First-principles data

When the tantalum nickel phosphide TaNiP (Pnma) (r2SCAN structure, axes b < a < c) is calculated with GGA-PBEsol, the ballistic conductance per area (across the (001) plane) is 0.191 ×10¹⁵ S/m², the ballistic conductance per area (across the (100) plane) is 0.180 ×10¹⁵ S/m², the ballistic conductance per area (across the (010) plane) is 0.178 ×10¹⁵ S/m², the ballistic conductance per area (across the (110) plane) is 0.182 ×10¹⁵ S/m², the ballistic conductance per area (across the (101) plane) is 0.192 ×10¹⁵ S/m² and the ballistic conductance per area (across the (011) plane) is 0.181 ×10¹⁵ S/m².
When B2CLaRh2 (I4/mmm) (r2SCAN structure) is calculated with LAK, the ballistic conductance per area (across the (001) plane) is 0.407 ×10¹⁵ S/m², the ballistic conductance per area (across the (100) plane) is 0.559 ×10¹⁵ S/m², the ballistic conductance per area (across the (110) plane) is 0.546 ×10¹⁵ S/m², the ballistic conductance per area (across the (101) plane) is 0.538 ×10¹⁵ S/m² and the ballistic conductance per area (across the (111) plane) is 0.538 ×10¹⁵ S/m².